Simulation summary

NaV2O4 (No. 63), double counting: following, kelvin: 600 by PBEsol+DMFT at 600 K, paramagnetic => Eg (DMFT, paramagnetic) 0.0 eV, m*/m_band (DMFT) 2.8, DMFT Sommerfeld coefficient Cel/T per formula unit 66.5 mJ/(mol K²), largest PM-state long-lived site magnetic moment along one axis calculated with DMFT 1.0 μB, largest DMFT instantaneous local moment m_inst along the spin quantisation axis 1.77 μB
L21 Ni2MnSn, double counting: fixed, kelvin: 600 by PBEsol+DMFT at 600 K with a fixed double counting, paramagnetic => Eg (DMFT, paramagnetic) 0.0 eV, largest PM-state long-lived site magnetic moment along one axis calculated with DMFT 3.6 μB, largest DMFT instantaneous local moment m_inst along the spin quantisation axis 3.73 μB
Ti2O3 (Immm), double counting: fixed, kelvin: 600 by PBEsol+DMFT at 600 K with a fixed double counting, paramagnetic => Eg (DMFT, paramagnetic) 0.0 eV, m*/m_band (DMFT) 1.4, DMFT Sommerfeld coefficient Cel/T per formula unit 8.6 mJ/(mol K²), largest PM-state long-lived site magnetic moment along one axis calculated with DMFT 0.2 μB, largest DMFT instantaneous local moment m_inst along the spin quantisation axis 1.36 μB [expt.: Ti2O3 (corundum, R-3c): band gap = 0.2 eV (298 K)]
rutile vanadium dioxide, double counting: fixed, kelvin: 600 by PBEsol+DMFT at 600 K with a fixed double counting, paramagnetic => Eg (DMFT, paramagnetic) 0.0 eV, m*/m_band (DMFT) 1.9, DMFT Sommerfeld coefficient Cel/T per formula unit 19.8 mJ/(mol K²), largest PM-state long-lived site magnetic moment along one axis calculated with DMFT 0.6 μB, largest DMFT instantaneous local moment m_inst along the spin quantisation axis 1.61 μB [expt.: VO2 (phase not stated): band gap = 0.6 eV (insulating phase)]